First-principles data

| Compound | Symmetry | System | measured | Functional | Remark | Result |
|---|---|---|---|---|---|---|
| InScYN3 | No. 44 | (010)-oriented surface, 9.5 Å thin film | - | GGA-PBE | - | electron affinity 2.59 eV |
| TiF2Cl2 | No. 65 | - | - | r2SCAN+D3(BJ)-ATM | - | volume 22.7 Å³/atom |
| PbI2 | No. 186 | sheet, 3-layer-thick film | - | HSE06@PBE | - | electron affinity 3.63 eV |
| Zn2STe | No. 160 | Zn_Te^0, periodic cell with 28 atoms | undoped ZnS0.5Te0.5 (alloy): band gap 2.36 eV | HSE06@PBE | doubtful | computed widest gap near the Fermi level 0.927 eV |
| Ba2OS | No. 166 | V_O^0, 28-atom cell, μi = μi(pure element) | - | optB88-vdW | doubtful: it includes the strain energy of another functional's geometry | defect formation energy 6.78 eV |
| PtNi3Co4B4 | No. 38 | - | - | PET-OMat-S (machine-learned potential) | - | volume 9.2 Å³/atom |
| Zr2PbSi | Pmn21 | (100) surface, 4.0 Å film | - | GGA-PBE | - | surface energy 1.16 J/m2 |
| Heusler GaMnCo2 | No. 225 | Ga_Co^0, periodic cell with 32 atoms | - | GGA-PBE | - | density of states within about 0.4 eV of the Fermi level 0.594 states/eV per atom; spin polarisation near the Fermi level 47.32 %; largest spin moment on one atom 2.681 μB |
| BiSb3Se3Te3 | No. 8 | - | - | LDA | doubtful: the gap is so narrow that the bands may be crossed or inverted | computed band gap 0.08 eV |
| Ba3ZrTi2O9 | Cmm2 | neutral Ba vacancy (site 2 of 2), 30-atom cell, from the pure elements | - | SevenNet-0+D3(BJ) (machine-learned potential) | - | defect formation energy 8.70 eV |
| Pd2CoTi3Ge3 | No. 38 | (110)-oriented surface, 5.3 Å thin film | - | r²SCAN | - | density of states within about 0.2 eV of the Fermi level 0.673 states/eV per atom |
| AlGaIn2N4 | No. 8 | V_N^0 (site 6 of 8), periodic cell with 32 atoms | - | GGA-PBE | - | mean outward shift of the defect site's first shell of neighbours 0.061 Å; largest shift of a host atom 0.398 Å |
| Bi2OS2 | - | sheet | - | r²SCAN | - | lattice constant a 3.950 Å; height between the outermost atoms 11.04 Å |
| Al5Ta3 | No. 123 | - | - | GGA-PBEsol | - | density of states within about 0.4 eV of the Fermi level 0.441 states/eV per atom |
| SnS | Pnma | (010) surface, 4.0 Å film | SnS (Pnma): ionisation energy 4.71 eV (single crystal, 300 K, XPS) | HSE03 | - | ionization energy 5.45 eV |
| W2Se3S | No. 8 | sheet, 2-layer-thick film | - | r2SCAN+D3(BJ) | doubtful | ionization energy 5.23 eV |
| Sb2Se25 | C2 | far pair | - | GGA-PBE | - | computed gap between filled and empty levels 0.000 eV |
| Bi3Ga2In | No. 156 | V_Bi^0 (next to 4 Ga), 24-atom cell, μi = μi(pure element) | - | PET-MAD-S 1.6 (machine-learned potential) | - | defect formation energy 2.44 eV |
| ZrTiN2 | R-3m | - | - | LDA | - | density of states within about 0.4 eV of the Fermi level 0.385 states/eV per atom |
| PdPtSi | No. 216 | Si_Pt^0, 24-atom cell, μi = μi(pure element) | - | GGA-PBE | - | defect formation energy 2.18 eV |
| L10 NiCo | - | (110)-oriented surface, 8.6 Å thin film | - | GGA-PBEsol | - | net moment 1.23 μB/atom |
| TiHf2Se6 | No. 12 | sheet, 2-layer-thick film | - | PBE+D3(BJ) | - | cleavage energy 0.48 J/m2 |
| HfMgB4 | No. 47 | Cd_Mg, 1 of 4 replaced | - | LDA | doubtful: it includes the strain energy of another functional's geometry | substitution energy 2.36 eV |
| MgCo6Si2Ge4 | P-6m2 | - | - | RPBE | doubtful: it includes the strain energy of another functional's geometry | energy of mixing from MgCo6Ge6 and MgCo6Si6 in the P6/mmm structure 0.501 meV/atom |
| GeSiN2O | Cc | (010) surface, 11.4 Å film | - | GGA-PBE | - | surface energy 1.73 J/m2 |
| Zn5S4Se | No. 44 | - | - | r²SCAN | - | hole mass (harmonic mean over directions) 0.424 m_e |
| HgGeSb2 | No. 160 | - | - | revTPSS | - | density of states within about 0.4 eV of the Fermi level 0.343 states/eV per atom |
| FeCoB | Fmmm | (110) surface, 3.6 Å film | - | GGA-PBE | doubtful: it includes the strain energy of another functional's geometry | surface energy 2.72 J/m2 |
| ZrOSe | No. 129 | H_i^0, 24-atom cell, μi = μi(pure element) | - | RPBE | doubtful: it includes the strain energy of another functional's geometry | defect formation energy 2.16 eV |
| Ag2S | No. 63 | (010)-oriented surface, 10.4 Å thin film | - | r²SCAN | - | ionization energy 6.08 eV |
| Bi2Se3 | Pnma | (100) surface, 11.7 Å film | bulk Bi2Se3 (tetradymite, R-3m): band gap 0.27 eV (298 K) | GGA-PBEsol | - | computed smallest direct gap 1.005 eV |
| zinc-blende SiGe | - | (110)-oriented surface, film thickness: 5.9 Å, termination: H | - | GGA-PBEsol | - | ionization energy 4.67 eV |